Computed values

Si3Ge2Sn [No. 8]; PET-OMat-S (machine-learned potential); Voigt–Reuss–Hill shear modulus: 43.13 GPa; Young's modulus (Voigt–Reuss–Hill average): 105.9 GPa
zinc-blende cadmium oxide; SevenNet-l3i5 (machine-learned potential); Voigt–Reuss–Hill shear modulus: 19.83 GPa; Young's modulus (Voigt–Reuss–Hill average): 55.80 GPa; single-crystal elastic constant C11: 112.0 GPa; single-crystal elastic constant C12: 94.11 GPa; single-crystal elastic constant C44: 33.51 GPa; Voigt-Reuss-Hill Poisson ratio ν_VRH: 0.407